DFT (r2SCAN) run on Mn1 V4 (space group I4/m) finished: elastic constant C33 = 348.2 GPa, elastic constant C44 = 43.49 GPa, Poisson's ratio (Hill average) = 0.378, longitudinal speed of sound in a polycrystal = 6.539 km/s, transverse speed of sound in a polycrystal = 2.893 km/s, elastic Debye temperature = 418.1 K
DFT (PBEsol) run on Al1 Hf1 In1 Mg1 O6 (space group R3) finished: elastic constant C33 = 261.1 GPa, elastic constant C44 = 73.45 GPa, Poisson's ratio (Hill average) = 0.303, longitudinal speed of sound in a polycrystal = 6.605 km/s, transverse speed of sound in a polycrystal = 3.514 km/s, elastic Debye temperature = 525.9 K